At the r2SCAN level, Pt at the fcc Cu Σ5 (310)[001] symmetric tilt GB (solute at the Cu site with the most free volume, 1 atom per 0.81 nm²) (remark: this method missed its lab check) shows an E_seg vs. substitutional solute in bulk Cu (E_seg < 0: segregation favored) of -0.37 eV.
According to r2SCAN, iron at the coincidence-lattice interface of copper (111) with the titanium-terminated (111) face of TiN (solute on an Cu site 1.1 Å from the interface, one per 0.66 nm², 4:3 cell match, 30° rotation, TiN strain -2.4% and -2.4%) (remark: not checked against measurements; an idealized interface, with no sites tried inside the TiN) has an E_seg vs. substitutional solute in bulk Cu (E_seg < 0: segregation favored) of -0.22 eV.